Relaxed structures from a DFT study of a free-standing 2.45 nm thick (0001) film of Ta2N (P-3m1); 15 atomic layers, both faces Ta-terminated and cut 1.26 Å above the next N layer

They can include metastable forms, forms that only their symmetry keeps from distorting, and reference structures, such as a clean host or a free molecule. Many lattices were held, and may come from another functional.

A film (5 N and 10 Ta atoms), relaxed in PBEsol:
15
Lattice="3.0754 0 0 1.5377 2.6633 0 0 0 37.1" pbc="T T F"
Ta 3.075 1.776 7.692
N 0 0 8.889
Ta 1.538 0.888 10.102
Ta 3.075 1.776 12.47
N 0 0 13.707
Ta 1.538 0.888 14.943
Ta 3.075 1.776 17.326
N 0 0 18.55
Ta 1.538 0.888 19.774
Ta 3.075 1.776 22.157
N 0 0 23.393
Ta 1.538 0.888 24.63
Ta 3.075 1.776 26.998
N 0 0 28.211
Ta 1.538 0.888 29.408

A film (5 N and 10 Ta atoms), relaxed in r2SCAN:
15
Lattice="3.0754 0 0 1.5377 2.6633 0 0 0 37.1" pbc="T T F"
Ta 3.075 1.776 7.528
N 0 0 8.767
Ta 1.538 0.888 10
Ta 3.075 1.776 12.364
N 0 0 13.638
Ta 1.538 0.888 14.91
Ta 3.075 1.776 17.296
N 0 0 18.55
Ta 1.538 0.888 19.804
Ta 3.075 1.776 22.19
N 0 0 23.462
Ta 1.538 0.888 24.736
Ta 3.075 1.776 27.1
N 0 0 28.334
Ta 1.538 0.888 29.572
